Computed values

compound; symmetry; case; functional; result
MgCuIn4; I4/mcm; Li replacing Mg, 1 in 4; DFT-r2SCAN; "lattice constant a 6.863 Å; lattice constant c 11.14 Å; mean distance from the doped site to its 10 nearest neighbours 2.924 Å; change in volume per atom -1.444 %"
ordered Cd0.625Zn0.375S0.875Se0.125; P3m1; Cl replacing S (site 5 of 7), 1 in 21; DFT-r2SCAN; "lattice constant a 4.063 Å; lattice constant c 26.81 Å; mean distance from the doped site to its 4 nearest neighbours 2.732 Å; change in volume per atom 1.805 %"